Calculated properties

- fluorinated wz-ZnO(0001) (initially 5.6 μ-F/nm²) with 1.8 O/nm² replaced at 2 F per O, reaction O(surface) + 2 HF(g) → 2 F(surface) + H2O(g), cell area 1.08 nm²: r2SCAN+rVV10 (remark: not checked against measurements; a rebuilt layer, which a real surface needn't reach; the polar slab has an unscreened field) average ΔE of reaction over the coverage range from zero to the present coverage -1.85 eV, mean energy change of the reaction on going from 0.9 nm⁻² to this coverage -1.75 eV
- one manganese atom on an unsupported 1T-phase PtSe2 monolayer with one selenium vacancy on the upper side: r2SCAN+rVV10 (remark: not checked against measurements; the top is a crossing of two electronic states; from below, a trap on the path costs more to leave; leaving the opening costs more) E_a for penetration of the sheet from above, from the landing site 1.89 eV, out-of-plane diffusion barrier across the sheet from the bottom side, from the landing site 0.62 eV
- the gas-phase dissociative ionization e⁻ + FeCl2 → FeCl⁺ + Cl + 2 e⁻: PBE0-D3(BJ)//ωB97X-D3(BJ) (remark: not checked against measurements) reaction threshold energy from thermochemistry at 0 K 12.61 eV
- amorphous indium gallium zinc oxide with an atomic ratio of In:Ga:Zn = 2:2:1, In atom (bonded to 6 O; 3.88 Å from the defect) at interstitial H (charge -1; as H on metal; nearest metals Ga at 1.5 Å, Ga at 2.5 Å, In at 2.6 Å, In at 3.0 Å and In at 3.1 Å): r2SCAN (remark: such values missed their lab check, which had only other elements; a learned potential made the glass; usually not the lowest form at this charge; includes a lasting rearrangement of the glass) QCC C_Q for In-115 198 MHz, EFG asymmetry parameter η 0.67
- the reaction SiF2I* → SiFI* + F* on Si-terminated Mo3Si(110): rev-vdW-DF2 (remark: this method missed its lab check) activation barrier relative to the adsorbed reactant 0.80 eV
- NiSi in Pnma, (111) surface, outer planes as cut: Ni/Si/Ni/Ni at depths of 0.0/0.2/1.0/1.2 Å, axes: 5.2 × 3.4 × 5.6 Å: rev-vdW-DF2 (remark: not checked against measurements; the surface reconstructs far from this termination) work function 4.93 eV [experiment: NiSi (Pnma): work function = 4.82 eV]
- hydroxylated monoclinic ZrO2(-111), with 4.5 bridging OH per nm², surface Zr atom (bonded to 6 O; 1.4 Å below the adsorbate-free surface's top heavy atom) beside reacted SiMe3Cl (split into C3H9Si (on O) and Cl (on Zr)), coverage 0.75 per nm²: HSE06 ΔSCF on r2SCAN+rVV10 geometries (remark: its lab check passed, but had no case like this; its calibration, in a metal, may not carry over; other products may be lower; less sure for a transition metal in a compound) Zr 3d5/2 core-level binding energy (CLBE, from the surface's pre-adsorption vacuum level, aligned to one measured peak) 186.52 eV
- one Ru atom on free-standing monolayer 1H-MoS2 with one S vacancy in the top face, under 4% biaxial tensile strain: r2SCAN+rVV10 (remark: this method missed its lab check) adsorption energy at the most stable site, relative to the isolated atom (positive = bound) 5.14 eV, transition-state energy relative to the isolated atom, for passage through the sheet -2.73 eV, ΔE at the most stable site vs. bulk Ru 1.53 eV, energy at the through-sheet saddle point with respect to bulk ruthenium 3.95 eV, energy at the most stable site relative to an adatom on the pristine sheet -2.04 eV, ΔE_TS for passing through the sheet (ref. adatom on pristine sheet) 0.37 eV
- a-SiN:H with 20 at.% H (Si44N62H26 model), one NH3 molecule: transition-state theory on rev-vdW-DF2 on r2SCAN+rVV10 geometries (remark: not checked against measurements; the glass is a bond-switching model; may hold only below about 10^0 Pa; for the intact gas, which may also react with the glass; uncertain by an order of magnitude or more; a real film may be far more permeable; in some cells a lower path may be missing) log10 permeability in mol/(m s Pa) at 25 °C (dilute-gas limit, median of 5 cells) -48.0
- gas-phase ion-pair formation e⁻ + BCl2(NHMe) → BCl2⁻ + NHMe⁺ (rearranged) + e⁻: r2SCAN-D4//ωB97X-D3(BJ) (remark: not checked against measurements) reaction threshold energy from thermochemistry at 0 K 10.33 eV
- OH-terminated amorphous HfO2 (6.7 OH nm⁻²), reaction O-H* + Ru(tmm)(CO)3 → O-Ru(CO)3(tmm·H)* (Ru(tmm)(CO)3 = tricarbonyl(trimethylenemethane)ruthenium) at a full inhibitor layer of 3-hexyne (bound by hexyne + H* → C6H11*; 2.5 per nm²), lateral cell area 1.19 nm², under 10 Pa of gas: transition-state theory on r2SCAN+rVV10 (remark: not checked against measurements; one patch of a glass that a learned potential made; the product can fall back, so it assumes a further step that takes 1 s; with estimated vibrations) lg(r_net / s⁻¹) per site, competing pathways excluded, T = 150 °C -26.5, lg(r_net / s⁻¹) per site, competing pathways excluded, T = 250 °C -22.6, lg(r_net / s⁻¹) per site, competing pathways excluded, T = 350 °C -21.3
- layered hexagonal ZnO alloyed with Mg (50% of the cation sublattice), flat layers imposed, epitaxially strained to the (0001) plane of the wurtzite phase at +3% biaxial strain, single Zn24Mg24O48 SQS: HSE06 on r2SCAN+rVV10 geometries (remark: not checked against measurements) E_VBM − E_VBM(wurtzite film), aligned at the anions 0.32 eV, anion-aligned CBM shift from the wurtzite film 0.47 eV
- gas-phase reaction TiCl3(NHiPr) → TiCl3(NH2) + propene: ωB97M(2)//PBE0-D3(BJ) (remark: not checked against measurements) reaction enthalpy change, ΔH_rxn (298 K) 93.3 kJ/mol
- hexagonal TiBaSe3, cell and coordinates from the r²SCAN meta-GGA: r2SCAN + Boltzmann transport with a constant mean free path (remark: this method missed its lab check; without dispersion, so weakly bound layers or chains may lie too far apart; the bands' parts of the mean Hall coefficient nearly cancel, so unequal scattering could change even its sign; so anisotropic that a polycrystal's value can lie far from the mean) ordinary Hall coefficient for B ∥ a and ω_cτ ≪ 1 at 295 K (R_H < 0 for electrons) -45.1 ×10⁻¹⁰ m³/C, normal Hall coefficient at 295 K in a weak magnetic field parallel to c (negative for n-type conduction) 118 ×10⁻¹⁰ m³/C, directionally averaged low-field Hall coefficient R_0 at T = 295 K 9.29 ×10⁻¹⁰ m³/C
- polar orthorhombic (Pca21) ZrO2 with Ca on 6.25% of the cation sites and compensating vacancies on 3.12% of the O sites, stress-free, one quasi-random Zr30Ca2O62 cell, uniform polarization reversal with the polar and spacer layers swapping roles: PBEsol (remark: not checked against measurements; the polar phase is strongly distorted; includes an atom's hop to another site) ferroelectric switching energy barrier 29.7 meV per formula unit, energy difference between the reversed and initial states at fixed dopant positions 15.9 meV per formula unit, spontaneous polarisation along c, taken as half the switched charge 39.5 μC/cm²
- (101) surface of α-cristobalite SiO2 with a single-silanol density of 4.9 nm⁻², O atom (in H3HfO3; bonded to H and Hf; accepting an H bond from O; one of 3 alike) of the adsorbed product of the step O-HfCl(OH)2* + H2O → O-Hf(OH)3* + HCl (earlier: HfCl4 binds at O-H and loses Cl as HCl, then H2O replaces the grafted group's Cl with OH, releasing HCl (twice)), surface coverage 0.61 nm⁻²: HSE06 ΔSCF on r2SCAN+rVV10 geometries (remark: not checked against measurements; the product may have lower forms) ΔE_B(O 1s) relative to O bound to 2 H in H2O(g) -2.19 eV
- the gas-phase dissociative ionization e⁻ + C3H8 → C2H5⁺ + CH3 + 2 e⁻, parent molecule: propane: PBE0-D3(BJ)//ωB97X-D3(BJ) reaction threshold energy from thermochemistry at 0 K 11.82 eV
- amorphous Ta2O5 with 4.7 OH per nm², reaction Ru(PhEt)(Et-chd) → Ru(PhEt)* + Et-chd (Ru(PhEt)(Et-chd) = (1-ethyl-1,4-cyclohexadiene)(ethylbenzene)ruthenium), 1.27 nm² cell: optB88-vdW//r2SCAN+rVV10 (remark: r2SCAN+rVV10 missed its lab check on barriers; a lower path may exist; a structure isn't fully relaxed; one patch of a glass that a learned potential made; the saddle may be that of another motion; the slab has a lower form) activation barrier relative to the adsorbed state 2.62 eV, TS energy relative to separated reactants 0.96 eV
- an isolated pair of neutral Mn and Cu atoms, lowest electronic state found, spin-unrestricted: scalar-relativistic r2SCAN net number of unpaired spins at a separation of 0.25 Å 2, net number of unpaired spins at a separation of 0.3 Å 2, net number of unpaired spins at a separation of 0.35 Å 2, net number of unpaired spins at a separation of 0.4 Å 2, net number of unpaired spins at a separation of 0.45 Å 2, net number of unpaired spins at a separation of 0.6 Å 2
- Hf0.5Zr0.5O2 with the monoclinic P21/c structure, Ga acceptors on 12.5% of the cation sublattice, O-site vacancies (3.12%) providing charge compensation, epitaxially strained to the (001) plane of the polar phase at +2% biaxial strain, in its own lowest-energy orientation, single Hf14Zr14Ga4O62 SQS: r2SCAN (remark: not checked against measurements) shortest lattice parameter of the pseudocubic cell 5.109 Å, median of the three pseudocubic lattice parameters 5.127 Å, max(a_pc, b_pc, c_pc) 5.377 Å
- gaseous WOBr⁻, triplet, anion of: bromooxotungsten: ωB97X-D3(BJ) (remark: a ground state's spin is unsure) tungsten–oxygen distance 1.714 Å, tungsten–bromine distance 2.541 Å, Br–W–O angle 157 deg
- amorphous Al2O3 with 7.2 OH per nm², reaction [CH3S]* + Mo(CO)6 → [CH3S]Mo(CO)5* + CO at a full inhibitor layer of methanethiol (bound by MeSH + OH* → CH3S* + H2O; 4.5 per nm²), less one molecule per cell,, 1.11 nm² cell: optB88-vdW//r2SCAN+rVV10 (remark: not checked against measurements; one patch of a glass that a learned potential made; the slab has a lower form) energy change of reaction from isolated reactants to adsorbed products -0.37 eV, overall energy change of reaction from isolated reactants to isolated products -0.16 eV
- OH⁻ formation from gaseous ZnCl(OH) by electron-induced ion-pair dissociation, leaving ZnCl⁺: B2GP-PLYP-D3(BJ)//ωB97X-D3(BJ) (remark: not checked against measurements) reaction threshold energy from thermochemistry at 0 K 11.29 eV
- SiHI3 adsorbed on Si-terminated tetragonal MoSi2(112): r2SCAN+rVV10//rev-vdW-DF2 (remark: the same calculation in rev-vdW-DF2 missed its lab check on binding energies; a pose with a barely broken bond is lower; some starts fell apart, so it may be short-lived) Gibbs adsorption energy within the harmonic approximation at 200 °C and 10 Pa 0.57 eV, Gibbs adsorption energy within the harmonic approximation at 300 °C and 10 Pa 0.84 eV, Gibbs adsorption energy within the harmonic approximation at 400 °C and 10 Pa 1.10 eV
- β-Si3N4(0001) surface with 6.0 NH2 groups and 6.0 NH groups per nm², etch step (*N)2(*NH)Si(CF3) + HCl(g) → (*N)2(*NH)SiCl + CHF3(g) (HCl replacing CF3), in-plane cell area of 1.50 nm²: RPBE//r2SCAN+rVV10 (remark: not checked against measurements) adsorption energy ΔE_ads of the unreacted species (more negative = more strongly bound) 0.00 eV, relative energy of the separated products (separated reactants = 0) -1.37 eV, relative energy of the adsorbed product state (separated reactants = 0) -1.30 eV, energy required to desorb the volatile reaction product -0.08 eV
- gaseous RuCp(allyl), name: (allyl)(cyclopentadienyl)ruthenium: ωB97X-D3(BJ) center-to-ligand d_min(Ru–C) 2.093 Å, largest Ru–C separation between centre and ligand 2.200 Å, Cp-Ru-allyl angle 150 degrees
- tetragonal (P42/nmc) ZrO2 with Gd on 6.25% of the cation sites, Ga on 6.25% of the cation sites and compensating vacancies on 3.12% of the O sites, stress-free, one quasi-random Zr28Gd2Ga2O62 cell: r2SCAN+rVV10 (remark: this method missed its lab check) orientationally averaged static dielectric constant, clamped cell 31.0, lowest principal low-frequency permittivity at constant strain, electronic plus ionic 27.8, intermediate principal static κ at fixed strain 29.2, maximum principal value of the clamped static dielectric tensor (constant strain) 36.0
- gas-phase dissociative ionization e⁻ + SiF2(NMe2) → SiF2⁺ + NMe2 + 2 e⁻: r2SCAN-D4//ωB97X-D3(BJ) (remark: not checked against measurements) reaction threshold energy from thermochemistry at 0 K 12.61 eV
- Al(C2H5)3I(ads) → Al(C2H5)2I(ads) + C2H5(ads) on γ-TiAl(110) with Al termination: optB88-vdW//rev-vdW-DF2 (remark: this method puts whole depositions too far uphill) ΔE_rxn (species adsorbed separately) -0.27 eV
- bromellite (BeO), Ga_Be center: DD-RSH-CAM nearest-neighbour Ga–O distance, charge state -5 2.02 Å, Δr(Ga) from the lattice site, q = -5 0.40 Å
- amorphous indium gallium zinc oxide with an atomic ratio of In:Ga:Zn = 2:1:1, Zn atom (neighbours O at 1.94, 2.00 and 2.09 Å; H at 1.54 Å; nearest metal Ga at 3.03 Å; 1.54 Å from the defect) at interstitial H (charge -1; as H on metal; nearest metals Zn at 1.5 Å, Ga at 2.1 Å, In at 2.6 Å, In at 3.2 Å and Ga at 3.5 Å): r2SCAN (remark: such values missed their lab check; a learned potential made the glass; usually not the lowest form at this charge) ⁶⁷Zn quadrupole coupling constant (C_Q) 31.1 MHz, EFG asymmetry parameter η 0.78
- am-Ga2O3, Ga atom (neighbours O at 1.89, 1.90, 1.94, 1.95 and 1.95 Å; nearest metal Ga at 2.89 Å; 4.93 Å from the defect) at an O vacancy (charge +1; the missing O was bonded to 3 Ga; nearest metals Ga at 1.8 Å, Ga at 1.9 Å, Ga at 2.2 Å, Ga at 3.4 Å and Ga at 3.5 Å): LAK on r2SCAN geometries (remark: a learned potential made the glass; this form is never the stable one in HSE06) s-channel spin population in the atom's projector augmented-wave sphere 0.002 electrons, p-electron spin moment of the atom within its PAW sphere 0.002 electrons, net spin of d character in the atom's projector augmented-wave sphere 0.001 electrons